compound, system, method, remark, ground-state Bader charge of Hf [e], "Q_Bader of Hf (final state, incl. core-hole charge) [e]"
hydroxyl-covered monoclinic HfO2(001) with a bridging OH density of 7.6 × 10¹⁴ cm⁻², "surface Hf atom (bonded to 6 O, and to Cl of the adsorbate; 1.1 Å below the adsorbate-free surface's top heavy atom) beside the adsorbed product of the step O-H* + O-HfCl3* → (O)2HfCl2* + HCl (earlier: HfCl4 binds at O-H and loses Cl as HCl), coverage = 0.95/nm2", r2SCAN on r2SCAN+rVV10 geometries, the product may have lower forms, 2.65, 2.78